Task: estimate the r²SCAN+rVV10 result for the reaction PH2C(CH3)3(g) → PHC(CH3)3* + H* (dissociative adsorption; PHC(CH3)3 goes to the In atom and H to the Sb atom) at two bonded surface atoms (bare In and bare Sb) on clean InSb(110) (1.80 nm² cell).
Answer: Bader charge of the reacting Sb atom at the transition state -0.35 e, Bader charge of the reacting In atom at the transition state 0.57 e, Bader charge of the reacting P atom at the transition state 0.67 e and Bader charge of the reacting H atom at the transition state -0.10 e

Q: What does r²SCAN+rVV10 give for the reaction Cl* + H* → HCl(g) (recombinative desorption) at two bonded surface atoms (Al-Cl and Sb-H) on otherwise bare AlSb(110) (surface cell area 1.61 nm²)?
A: The Bader charge of the reacting Sb atom at the transition state is -1.39 e, the Bader charge of the reacting Al atom at the transition state is 1.84 e, the Bader charge of the reacting H atom at the transition state is 0.14 e and the Bader charge of the reacting Cl atom at the transition state is -0.58 e.